formula, space group, case, theory, remark, "distance from the Gd atom to its nearest neighbour, P (charge +2) [Å]", displacement of the Gd atom from the lattice site (charge +2) [Å], "distance from the Gd atom to its nearest neighbour, P (charge +1) [Å]", displacement of the Gd atom from the lattice site (charge +1) [Å], "distance from the Gd atom to its nearest neighbour, P (charge 0) [Å]", displacement of the Gd atom from the lattice site (charge 0) [Å]
zinc-blende GaP, F-43m, Gd on Ga's site, DD-RSH-CAM, this charge state isn't settled, 2.70, 1.00, 2.64, 0.69, 2.60, 0.31